[DFT-PBEsol] MgCd2ZnTe4 (Pm, no. 6): electron effective mass = 0.09 m₀
[vdW-DF-cx] Mg2SnSiN4 (I-4, no. 82), (001)-plane biaxial strain: -3%: electron effective mass = 0.27 m₀